Computed values

formula & case & method & remark & energy of the initial state relative to the neutral dangling bond alone, H2 in the gas and a hole at the valence edge of Al0.25Ga0.75N [eV] \\
\hline
2Al+1Ga-backed N dangling-bond trap near SiO$_2$ on polar-face Al$_{0.25}$Ga$_{0.75}$N & 0.8 Å into the Al0.25Ga0.75N from interface 2, the N face, (000-1), of Al0.25Ga0.75N against SiO2, total charge +1, reaction: N-H + H on an anion → bare N + H2 & HISS & one path at one site in one model; not checked against measurements & -5.51 \\